DFT results

CaAu2SnGe [#129] was studied in DFT-r2SCAN, where its average volume per atom equals 22.2 Å3/atom.
Within r2SCAN+rVV10, CdBrF [#11] is found to have an average volume per atom of 22.5 Å3/atom.
La4RhPTe2 [#10] was studied in r2SCAN+rVV10, where its average volume per atom equals 30.5 Å3/atom.
Within DFT-r2SCAN, Ba5PtAg2O [#36] is found to have an average volume per atom of 36.8 Å3/atom.
Rb3CeHo2S6 [#12] was studied in r2SCAN+rVV10, where its average volume per atom equals 27.6 Å3/atom.
Y2MgZrN [#123] was studied in DFT-r2SCAN, where its average volume per atom equals 21.5 Å3/atom.
Within r2SCAN+rVV10, AgInBi2 [#123] is found to have an average volume per atom of 26.5 Å3/atom.
Rb3Ba2PaS6 [#12] was studied in r2SCAN+rVV10, where its average volume per atom equals 31.8 Å3/atom.
Pd2PtP [Pnma] was studied in DFT-r2SCAN, where its average volume per atom equals 14.8 Å3/atom.
Hf2MoZn2 [Cmmm] was studied in DFT-r2SCAN, where its average volume per atom equals 17.7 Å3/atom.
Within DFT-r2SCAN, SmCdGa [P-62m] is found to have an average volume per atom of 22.9 Å3/atom.
Within r2SCAN+U, AgBiCo2F8 [#65] is found to have an average volume per atom of 14.6 Å3/atom.